At the PBEsol level, Y3IrAg2 in P-3m1, no. 164 shows a bulk modulus of 97 GPa.

At the OFR2 level, Ba2Cd2Au4ZnCu in C222, no. 21 (remark: doubtful) shows a density of states within about 0.2 eV of the Fermi level of 0.377 states/eV per atom.

According to r2SCAN, VRuIrPt in Pmmm has an energy of formation of -0.44 eV/atom.

At the PBEsol level, RbBrCl2 in R-3m, no. 166 shows an elastic Debye temperature of 146.2 K.

At the PBEsol level, Zr3Ir2PdAl3 in P-62m, no. 189 shows an elastic constant C33 of 168.3 GPa, an elastic constant C44 of 98.83 GPa, a Poisson's ratio (Hill average) of 0.351, a longitudinal speed of sound in a polycrystal of 5.128 km/s, a transverse speed of sound in a polycrystal of 2.458 km/s and an elastic Debye temperature of 319.5 K.

At the HSE06 level, AlB2-type YSi2 ([1-100] axis strained uniaxially by +2.4%) shows a calculated band gap of 0.00 eV. Experimentally, unstrained YSi2 (phase not stated) has a band gap of 0 eV (metallic, no gap).

At the TM level, Hf6N2O in P-31m, no. 162 (external pressure of 2.5 GPa) shows a volume of 14.9 Å³/atom.

At the r2SCAN level, Mg3In2Se6 in R3, no. 146 shows a static permittivity of 8.5.

At the PBEsol level, ZrSi2C3 in Imm2 (-1.5% uniaxial strain along [010]) shows a volume of 12.0 Å³/atom.

According to r2SCAN+rVV10, CaIn2P2 in R-3m has a calculated smallest direct gap of 0.937 eV.

At the r2SCAN level, RaS2 in C2/c, no. 15 (+1.6% biaxial strain in (001), no Poisson relaxation) shows an energy relative to the unstrained cell of 3.669 meV/atom and a mean in-plane stress, positive in tension of 1.107 GPa.

At the HSE06 level, Al2SiSe in I-42d, no. 122 shows a calculated band gap of 1.81 eV.

According to PBEsol, Ti2Mo2C3 in C2/m has a volume of 11.1 Å³/atom.

According to AM05+SOC, LiCaZrAu in F-43m has a volume of 20.8 Å³/atom.

At the PBEsol+DMFT level, VZr2Se2S4 in C2/m, no. 12 shows a largest lasting moment of a d shell in the paramagnet of 1.118 μB, a largest instantaneous moment of a d shell of 1.949 μB and a mass enhancement of the quasiparticles of 1.964.

According to HSE06, Be3HgS3Se in P3m1, no. 156 (remark: without LO-TO splitting) has a top optical phonon of 645 cm-1.